Simulation summary

Compound  Symmetry  Method  Remark  Net magnetic moment [μB/atom]
Ba12V4O19  C2/m, no. 12  r²SCAN  the magnetic order is undecided  0.1
Zr8O3N  C2/m, no. 12  r²SCAN  -  0.0
LiPdAg3  I4mm  r2SCAN+rVV10  -  0.0
V72MnGe23N24  Fmm2  GGA-PBEsol  -  0.0
Pb23Sn8VTe32  Cm  r2SCAN+rVV10  the magnetic order is undecided  0.0
Nd6RhTe5  C2/m, no. 12  r²SCAN  4f moments left out; the magnetic order is undecided  0.1
Li3In  Fm-3m, no. 225  r2SCAN+rVV10  -  0.0
HfNbC  Pnma, no. 62  r²SCAN  -  0.0